{"compound": "Ta6C5", "space_group": "C2/m", "method": "DFT (r2SCAN)", "colour CIELAB (L*)": 81, "colour CIELAB (a*)": 0.00, "colour CIELAB (b*)": 4, "colour CIELAB (C*)": 4}
{"compound": "HfAg2Zn3", "space_group": "No. 123", "method": "DFT (r2SCAN)", "colour CIELAB (L*)": 84, "colour CIELAB (a*)": 2, "colour CIELAB (b*)": 19, "colour CIELAB (C*)": 19}
{"compound": "LaAgGa2Al4", "space_group": "No. 123", "method": "DFT (r2SCAN)", "colour CIELAB (L*)": 78, "colour CIELAB (a*)": 0.00, "colour CIELAB (b*)": -3, "colour CIELAB (C*)": 3}
{"compound": "V8Cr2Co", "space_group": "No. 12", "method": "DFT (r2SCAN)", "colour CIELAB (L*)": 82, "colour CIELAB (a*)": 1, "colour CIELAB (b*)": 4, "colour CIELAB (C*)": 4}
{"compound": "YAl2", "space_group": "P63/mmc", "method": "DFT (r2SCAN)", "colour CIELAB (L*)": 80, "colour CIELAB (a*)": 1, "colour CIELAB (b*)": 1, "colour CIELAB (C*)": 1}
{"compound": "Co2NbGa", "space_group": "Fm-3m", "method": "DFT (r2SCAN)", "colour CIELAB (L*)": 81, "colour CIELAB (a*)": -1, "colour CIELAB (b*)": -3, "colour CIELAB (C*)": 3}
{"compound": "Ni3Cu2Ge", "space_group": "Cmmm", "method": "DFT (r2SCAN)", "colour CIELAB (L*)": 83, "colour CIELAB (a*)": -1, "colour CIELAB (b*)": 8, "colour CIELAB (C*)": 8}
{"compound": "ErRuSi", "space_group": "No. 62", "method": "DFT (r2SCAN)", "colour CIELAB (L*)": 74, "colour CIELAB (a*)": 2, "colour CIELAB (b*)": 2, "colour CIELAB (C*)": 3}
{"compound": "Sc4Pd7Ga6", "space_group": "No. 229", "method": "DFT (r2SCAN)", "colour CIELAB (L*)": 75, "colour CIELAB (a*)": 5, "colour CIELAB (b*)": 7, "colour CIELAB (C*)": 9}
{"compound": "Sr3SnN", "space_group": "Pm-3m", "method": "r2SCAN+rVV10", "colour CIELAB (L*)": 51, "colour CIELAB (a*)": -5, "colour CIELAB (b*)": -11, "colour CIELAB (C*)": 12}
{"compound": "Pt2AuB2", "space_group": "No. 139", "method": "DFT (r2SCAN)", "colour CIELAB (L*)": 72, "colour CIELAB (a*)": -1, "colour CIELAB (b*)": -7, "colour CIELAB (C*)": 7}
{"compound": "La3CoGa10", "space_group": "No. 47", "method": "DFT (r2SCAN)", "colour CIELAB (L*)": 78, "colour CIELAB (a*)": -1, "colour CIELAB (b*)": 1, "colour CIELAB (C*)": 2}